formula & case & functional & remark & CBM weight on O [%] & CB edge exchange splitting (minority spin minus majority spin) [eV] \\
\hline
SiC (polytype 4H, P63mc) with 7.6×10²⁰ cm⁻³ of O impurities at 1.56% occupancy of the Si sublattice & periodic array of neutral dopants, site beside 4 C (hexagonal), at the undoped r2SCAN lattice, site symmetry m, no spin-orbit coupling & HSE06 on r2SCAN geometries & not checked against measurements; another form is close in energy, and other methods may prefer it & 0.4 & 0.011 \\
As-site-doped AlAs (F-43m) with 3.4×10²⁰ O atoms per cm³ (1.56% of that sublattice) & periodic array of neutral dopants, at the undoped r2SCAN lattice, site symmetry 3m, no spin-orbit coupling & LAK on r2SCAN geometries & not checked against measurements & 0.4 & 0.025 \\